Calculated properties

Formula & Space group & System & Functional & Result \\
\hline
trigonal Zr₂Pd₃NiAl₂ & P3m1, no. 156 & V_Ni× defect, 32-atom cell & DFT-PBEsol & DOS within ~0.4 eV of E_F 0.627 states/eV per atom \\
trigonal Zr₆NO & P-31c, no. 163 & B_O defect, 1 in 4 & r2SCAN+D3(BJ)-ATM & DOS within ~0.4 eV of E_F 0.696 states/eV per atom \\
cubic Cr₂GaSe₄ & Fd-3m, no. 227 & - & DFT-PBEsol & DOS within ~0.4 eV of E_F 0.363 states/eV per atom; spin polarisation in the vicinity of the Fermi level 16.00 %; largest atomic spin magnetic moment 2.975 Bohr magnetons \\
MoSi5C6 & P3m1 & Ga substituting for Si (site 4 of 5), 1 in 20 & r2SCAN+SOC & DOS within ~0.4 eV of E_F 0.191 states/eV per atom \\